Calculated properties

Compound & Space group & Case & Theory & Remark & Energy of formation [eV per atom] \\
\hline
Zr$_2$HfN$_3$ & P$\bar{3}$m1 & - & PW91 & doubtful: it includes the strain energy of another functional's geometry & -1.78 \\
SnTa$_2$S$_6$ & C2/m & - & DFT (LDA) & doubtful: it includes the strain energy of another functional's geometry & -0.92 \\
NiPtRu$_2$ & Cmmm & - & DFT (LDA) & doubtful: it includes the strain energy of another functional's geometry & 0.20 \\
CdMg4S3Se2 & R3m & - & DFT (LDA) & - & -1.26 \\
Al$_6$N$_5$Sb & Cm & - & DFT-PBE & - & -1.01 \\
ordered In$_{1.5}$Ga$_{0.5}$O$_3$ & R32 & - & WC & doubtful: it includes the strain energy of another functional's geometry & -1.67 \\
SnSi$_5$C$_6$ & P31m & - & DFT-r2SCAN & - & -0.15 \\
ordered InSe$_{0.5}$S$_{0.5}$ & - & two-dimensional (2D) nanosheet & DFT-r2SCAN & - & -0.69 \\